Calculated properties

## rhombohedral NF3(10-11) surface [R3c]
r2SCAN+rVV10 results
surface energy γ: 0.1 J m⁻²

## orthorhombic Ti3Mo(101) surface [Immm]
r2SCAN results
surface energy γ: 2.1 J m⁻²

## willemite-II Si3N4(211) surface
r2SCAN results
remark: may be polar
surface energy γ: 3.1 J m⁻²
experimental value: Si3N4 (phase not stated): mean surface energy 1.8 J/m² (powder, clean, not oxidised)

## orthorhombic MgAlNOF6(001) surface [Ima2]
r2SCAN+rVV10 results
remark: may be polar
surface energy γ: 0.8 J m⁻²

## orthorhombic AsOCl(102) surface [P212121]
r2SCAN+D4 results
surface energy γ: 0.1 J m⁻²

## strontianite (SrCO3), (100) facet
r2SCAN results
surface energy γ: 0.6 J m⁻²

## Cs2TeSeS [Cc], (001) surface
r2SCAN+rVV10 results
surface energy γ: 0.3 J m⁻²

## ScSbTe3 [C2/c], (11-1) surface
r2SCAN+rVV10 results
surface energy γ: 0.3 J m⁻²